With r²SCAN with HSE06 band edges, we obtain for a C-for-N substitution (CN) in beta-SrNH a transition level above valence band (+3/+2) of 0.85 eV, a transition level below conduction band (+3/+2) of 2.32 eV, a transition level above valence band (0/-1) of 1.72 eV and a transition level below conduction band (0/-1) of 1.45 eV.

Calculations on Mg on Al's site in AgCdAlTe3 in Cm (in the growth that favours it most) with r²SCAN+rVV10 with HSE06 band edges (remark: further charges may be stable) yield a formation energy with Fermi level at valence band top (charge +1) of 1.31 eV, a formation energy with Fermi level at valence band top (charge 0) of 0.49 eV and a formation energy with Fermi level at valence band top (charge -1) of 0.58 eV.

Calculations on a (100)-oriented surface of ruthenium niobium oxide (RuNbO4) in I41md (top layer O, then O and Ru2Nb2O4) with r²SCAN yield a surface energy of 1.08 J/m2.

Calculations on a neutral missing As atom (VAs) in SnZn2GeAs4 in I-4 (As-rich growth conditions) with r²SCAN yield a unrelaxed formation energy of 2.81 eV.

With r²SCAN with HSE06 band edges, we obtain for a F-for-O substitution (FO) in strontium zinc palladium oxide (Sr2ZnPdO5) in Cmc21 (4a (0, 0.36, 0.68)) a transition level above valence band (+1/0) of 1.32 eV and a transition level below conduction band (+1/0) of 0.59 eV.

Calculations on an Al-for-Ga substitution (AlGa) in monoclinic Ga2O3 with HSE06 yield a net spin moment (charge 0) of 0 μB.

With r²SCAN+rVV10, we obtain for CrAsS4 in C2/m a layer electron affinity of 5.90 eV, a layer thickness between outermost nuclei of 2.74 Å, a layer spacing in the crystal of 5.76 Å and a shortest contact between layers of 3.59 Å.

With r²SCAN with HSE06 band edges, we obtain for a missing O atom (VO) in Mg2B2O5 in P-1 (2i site, fractional coordinates 0.06, 0.86, 0.3, growth regime where this defect forms most readily) a formation energy with Fermi level in mid gap of 1.77 eV.

Calculations on ZrNH3F4 in P-1 with HSE06 yield a calculated layer band gap of 7.23 eV.

Calculations on a (001)-oriented surface of Ba-Ni-Ir-In compound Ba2NiIrIn4 in Amm2 (top layer a half-occupied layer of Ba, then 2 In) with r²SCAN yield a work function of 2.62 eV.

Calculations on the (20-1) surface of Ca2SnO2S2 in C2/m (ending in Ca over O, from the bulk band edges) with HSE06 yield an electron affinity of 1.94 eV.

With r²SCAN, we obtain for a (101)-oriented surface of alpha-TiO in C2/m (top layer TiO, then TiO) a surface energy of 1.43 J/m2.

Calculations on the (101) surface of InGaAs2 in I-42d (ending in half a plane of As over In) with r²SCAN+rVV10 yield a tensile surface stress averaged over directions of 1.6 N/m.

Calculations on scandium tungsten oxide (Sc2WO6) in P42/mnm with r²SCAN yield a nearest neighbours (W–O) of 1.92 Å and a nearest neighbours (Sc–O) of 2.09 Å.

Calculations on the (10-1) surface of Mn3O(PO4)3 in P21/m (ending in half a plane of O over P) with r²SCAN (remark: The work function lies outside the usual range, so it may be wrong) yield a work function of 9.07 eV.

With HSE06, we obtain for the H interstitial (H_i) in ordered In0.125Al0.875N in Cm a transition level above valence band (+1/-1) of 3.22 eV and a transition level below conduction band (+1/-1) of 1.33 eV.

Calculations on a (010)-oriented surface of hafnium sulfide (HfS3) in Cmcm (top layer 2 S, then Hf) with r²SCAN+rVV10 yield a cleavage energy of 18.4 meV/Å² and a tensile surface stress averaged over directions of -0.1 N/m.

With DD-RSH-CAM, we obtain for a missing Sb atom (VSb) in GaCdSbSe in R3m (remark: further charges may be stable) a transition level above valence band (+3/+1) of 0.36 eV, a transition level below conduction band (+3/+1) of 0.78 eV, a transition level above valence band (+1/-1) of 0.68 eV, a transition level below conduction band (+1/-1) of 0.45 eV, a transition level above valence band (-1/-3) of 1.13 eV and a transition level below conduction band (-1/-3) of 0.01 eV.

Calculations on barium tantalum oxide (Ba3Ta4O12) in Im-3m with r²SCAN yield a formation energy of -3.21 eV/atom.

With r²SCAN with HSE06 band edges, we obtain for a missing Mg atom (VMg) in magnesium boride (MgB7) in Imma (4e (0, 0.25, 0.63)) a unpaired electrons (charge 0) of 0.00, a unpaired electrons (charge -1) of 1 and a unpaired electrons (charge -2) of 0.00.

Calculations on Mg on As's site in alpha-As2Te3 in C2/m (site 4i at 0.29 0 0.86) with HSE06 yield a transition level above valence band (0/-1) of 0.00 eV and a transition level below conduction band (0/-1) of 0.74 eV.

With DD-RSH-CAM, we obtain for a missing N atom (VN) in β-Si3N4 (Wyckoff position 2c at (1/3, 2/3, 0.25)) (remark: further charges may be stable) a transition level above valence band (-2/-3) of 6.15 eV and a transition level below conduction band (-2/-3) of 0.77 eV.

With r²SCAN+rVV10, we obtain for O and S on each other's sites in Bi2OS2 in P4/nmm (charge: 0) an energy to exchange two nearby atoms of 2.01 eV.

With r²SCAN, we obtain for the (0001) surface of CaZrRuO6 in P-31c (ending in half a plane of Ca over 3 O) a tensile surface stress averaged over directions of -2.1 N/m.